According to r²SCAN, the beryllia(0001) surface (P6_3/m) (terminated by BeO over BeO) has an outward relaxation of surface Be atoms relative to the slab center of -0.17 Å and an outward relaxation of surface O atoms relative to the slab center of -0.01 Å. According to r²SCAN, the Be2SnGeP4(110) surface (I-4) (terminated by P over BeGe and, on the other side, terminated by P over BeSn) has an average surface energy of 1.04 J/m², an offset of the empty surface band minimum below the bulk CBM of 0.56 eV and an average isotropic surface stress (positive = tensile) of 0.5 N/m. According to r2SCAN with HSE06 band edges, Zr on Al's site in Al7BN8 (Cm) (site 4b at 0.34 0.24 0.17, in the growth that favours it most) has a formation energy at the VBM for charge state +1 of -1.11 eV, a formation energy at the VBM for charge state 0 of 2.65 eV, a formation energy at the VBM for charge state -1 of 6.95 eV, a formation energy at the VBM for charge state -2 of 12.14 eV and a formation energy at the VBM for charge state -3 of 17.34 eV. At the r2SCAN with HSE06 band edges level, nitrogen-site carbon (C_N) in calcium silicon nitride (Pbca) (Wyckoff site 8c, atomic coordinates 0.15, 0.72, 0.04) shows an emission FWHM at 300 K for electron capture in charge state 0 of 0.63 eV. At the r2SCAN with HSE06 band edges level, a native molybdenum interstitial (Mo_i) in Al2MoO6 (P4_2/mnm) shows an unpaired electron count at charge +6 of 0.00 and an unpaired electron count at charge +5 of 1. At the r²SCAN level, the gallium–strontium complex (Ga_Zr–Sr_Zr) in monoclinic zirconium oxide (P2_1/c) (remark: the host may rearrange around Ga_Zr–Sr_Zr(-1)) shows a metastable E(1-/2-) - E_VBM of 1.15 eV. According to r²SCAN, the orthorhombic yttrium tungstate(011) surface (terminated by O (out of 3 O) over O, WO, O, O, O, 2 O (out of 3 O) and O, from the bulk band edges) has an ionization energy of 8.74 eV. According to r²SCAN, Ni5Ge3 (C2/c) has a dNN(Ni–Ge) of 2.33 Å. At the r²SCAN level, a neutral vacancy on the lanthanum sublattice (V_La) in La5Ru2 (C2/c) (8f position, fractional coordinates 0.21, 0.07, 0.33, lanthanum-rich environment) shows an E_f of 1.86 eV. At the r2SCAN with HSE06 band edges level, a vacancy on the zirconium sublattice (V_Zr) in PZT 25/75 (I4mm) (remark: further charges may be stable) shows a 0–0 transition energy for electron capture starting from charge state 0 of 2.79 eV, an E_rel (e⁻ capture at q = 0) of 0.77 eV, a mean phonon energy Eph for capture of an electron by the 0 charge state of 110 meV, a classical nonradiative multiphonon (NMP) barrier for electron capture in charge state 0 of 1.31 eV, a luminescence peak if a centre of charge 0 captures an electron radiatively of 2.01 eV and an emission FWHM at 300 K for electron capture in charge state 0 of 0.70 eV. At the HSE06 level, calcium-site samarium (Sm_Ca) in CaYCuTeSe2 (Cmcm) (remark: 4f levels left out) shows an E(1+/0) - E_VBM of 1.42 eV and a donor ionization energy (1+/0) of 0.04 eV. According to r²SCAN, the Sc2Ti2SbAs(101) surface (I4mm) (terminated by Ti over Sc) has a work function of 3.22 eV. At the r2SCAN+rVV10 with HSE06 band edges level, barium-site sodium (Na_Ba) in rock-salt barium sulphide shows an emission FWHM at 300 K for electron capture in charge state 0 of 0.39 eV. According to r2SCAN with HSE06 band edges, Sc vacancy in YSc3O6 (Ia-3) has an emission FWHM at 300 K for electron capture in charge state -2 of 0.68 eV. According to r²SCAN, Cd2SnGeP4 (I-4) has a convex hull distance ΔE_hull of 4 meV per atom, an E_coh per atom of 3.02 eV per atom, a density of 4.68 g/cm^3 and a formation energy per atom including spin-orbit coupling of -0.170 eV per atom. According to r2SCAN+rVV10, the nickel phosphorus triselenide(131) surface (C2/m) (terminated by P over Ni2Se6, from the bulk band edges) has an ionization energy of 5.74 eV.